Computed values

We ran DFT (PBEsol) on Sr2SbVO6 [P4/mmm] and found that its net magnetization is 0.15 μB per atom. When a nanosheet of tantalum rhodium sulfide TaRhS4 is calculated with r²SCAN+SOC, the computed Eg (direct) is 0.726 eV.